1. Pca2_1 ZrO₂ (101) slab in vacuum (8 cation layers), bulk P along [001], HCl surface density of 3 per 37 Å² on each of the two faces: r²SCAN+rVV10 (remark: not checked against measurements; it may have no barrier to the lower form; only metastable) mean metal–ligand bond distance ⟨d⟩ in metal layer 7 numbered from the positive polar face 2.146 Å, mean metal–ligand bond distance ⟨d⟩ in metal layer 8 numbered from the positive polar face 2.236 Å
2. Pca2_1 Hf₀.₅Zr₀.₅O₂ (001) slab in vacuum (7 cation layers), alternately stacked Hf and Zr planes, polar direction parallel to c, bare faces designated by the polarization of the bulk-truncated slab: r²SCAN+rVV10 (remark: not checked against measurements; the film left that phase as it relaxed, and what it became depends on the search) mean metal–ligand bond distance ⟨d⟩ in metal layer 7 numbered from the positive polar face 2.060 Å
3. Pca2_1 HfO₂ (011) slab in vacuum (8 cation layers), polar direction [001], 1×2 periodicity, adsorbed F⁻ (positive face) and F substituting for lattice O (negative face), each at 1 per 74 Å² cell: r²SCAN+rVV10 (remark: not checked against measurements) mean metal–ligand bond distance ⟨d⟩ in metal layer 7 numbered from the positive polar face 2.123 Å, mean metal–ligand bond distance ⟨d⟩ in metal layer 8 numbered from the positive polar face 2.058 Å